Formula & Symmetry & Method & Calculated band gap [eV] \\
\hline
MnMg$_7$O$_8$ & No. 123 & HSE06 & 2.32 \\
Cd$_5$OTe$_4$ & No. 119 & HSE06 & 1.19 \\
Zn3Cd2S2Te3 & Cm & PBEsol & 0.54 \\
C6H4BClF3AsO2 & C2/c & r2SCAN+D3(BJ)-ATM & 3.16 \\